Calculated properties

compound & symmetry & functional & remark & net magnetic moment μ [μ_B/atom] \\
\hline
Ag$_{3}$Pd$_{3}$O$_{8}$ & R$\bar{3}$m & r2SCAN & the magnetic order is undecided & 0.04 \\